Formula; Symmetry; Case; Method; Remark; Result
alpha-alumina; -; Mn-on-Al substitution (Mn_Al), charge +1, spin 3/2, about C3 symmetry, nucleus: Al with 6 O at 1.84 to 2.02 Å, 3.57 Å from the atom with the most spin, mean of 3 alike; DD-PBE0 on HSE06 geometries; -; "aluminum-27 nuclear quadrupole coupling eQV_zz/h 3.22 MHz; Voronoi spin population of the atom 0.002 electrons"
rutile (titanium dioxide); -; Al–H defect pair (Al_Ti–H_i), charge -1, spin 1/2, about C1 symmetry, nucleus: Al with 6 O at 1.87 to 1.97 Å, part of the defect, 3.49 Å from the atom with the most spin; PBEsol on HSE06 geometries; the sign means little, as η is near 1; aluminum-27 nuclear quadrupole coupling eQV_zz/h 3.13 MHz
wurtzite aluminum nitride; P6_3mc, No. 186; Ca–Zn defect pair (Ca_Al–Zn_Al), charge 0, spin 1, about C1 symmetry, nucleus: Al with 4 N at 1.86 to 1.88 Å, 5.32 Å from the atom with the most spin; r2SCAN on HSE06 geometries; -; "aluminum-27 nuclear quadrupole coupling eQV_zz/h -3.48 MHz; Voronoi spin population of the atom -0.003 electrons"
C (carbon); Fd-3m, No. 227; Al–C defect pair (Al_C–C_i), charge 0, spin 1/2, about C1 symmetry, nucleus: Al with 5 C at 1.79 to 2.24 Å, part of the defect, 4.11 Å from the atom with the most spin; PBEsol on HSE06 geometries; -; "aluminum-27 nuclear quadrupole coupling eQV_zz/h 25.9 MHz; Voronoi spin population of the atom 0.004 electrons"